antiparallel bilayer of GaSe-type InS on SnSe2 midway between AbC AccA and AbC BaaB stacking, stacking listed bottom to top, anions in uppercase, layers strained to a common in-plane lattice constant
functional: r2SCAN+rVV10
remark: not checked against measurements
energy relative to AbC AccA stacking: 18.53 meV per unit cell
interlayer spacing between the facing atomic planes: 3.231 Å
electrostatic potential step (vacuum above minus below): -2.8 mV

bilayer of GaSe-type GaInSe2 (Se-Ga-In-Se from the bottom) on SnSe2 with its upper layer shifted 7/12 of the cell's long diagonal from AbC CbbC stacking, stacking letters from the bottom up, uppercase anions and lowercase cations, common strained lattice, AbC AccA at a shift of 1/3
functional: r2SCAN+rVV10
remark: not checked against measurements
energy relative to AbC AccA stacking: 13.40 meV per unit cell
interlayer spacing between the facing atomic planes: 3.273 Å
electrostatic potential step (vacuum above minus below): -252.2 mV

a bilayer of GaSe-type Ga2SSe (Se-Ga-Ga-S from the bottom) on PtSe2 in AbC CbbC stacking, sites lettered from the bottom, anions in capitals, strained to a common lattice
functional: HSE06-D3(BJ) on r2SCAN+rVV10 geometries
remark: not checked against measurements; sensitive to the layer spacing, which this method didn't relax
energy relative to AbC AccA stacking: 131.80 meV per unit cell

antiparallel bilayer of GaSe-type AlS on HfS2 in AbC BaaB stacking, stacking listed bottom to top, anions in uppercase, layers strained to a common in-plane lattice constant
functional: optB86b-vdW
remark: not checked against measurements
energy relative to AbC AccA stacking: 11.84 meV per unit cell
interlayer spacing between the facing atomic planes: 3.130 Å
electrostatic potential step (vacuum above minus below): 6.2 mV
interlayer shear mode of rigid layers: 14.8 cm-1
interlayer breathing mode of rigid layers: 36.2 cm-1

bilayer of GaSe-type Ga2SeTe (Te-Ga-Ga-Se from the bottom) on ZrSe2 midway between AbC AccA and AbC BaaB stacking, stacking listed bottom to top, anions in uppercase, layers strained to a common in-plane lattice constant
functional: HSE06-D3(BJ) on r2SCAN+rVV10 geometries
remark: not checked against measurements; sensitive to the layer spacing, which this method didn't relax
energy relative to AbC AccA stacking: 39.63 meV per unit cell

bilayer of GaSe-type Ga2SSe (Se-Ga-Ga-S from the bottom) on SnS2 in AbC CbbC stacking, stacking listed bottom to top, anions in uppercase, layers strained to a common in-plane lattice constant
functional: LDA
remark: not checked against measurements
energy relative to AbC AccA stacking: 66.67 meV per unit cell
interlayer spacing between the facing atomic planes: 3.710 Å
electrostatic potential step (vacuum above minus below): -181.8 mV